compound  space group  functional  minimum Pd–In interatomic distance [Å]  minimum Mg–Pd interatomic distance [Å]  shortest Mg–Mg distance [Å]
Mg₃Pd₂In₂  R3̄m, #166  r²SCAN  2.69  2.70  2.92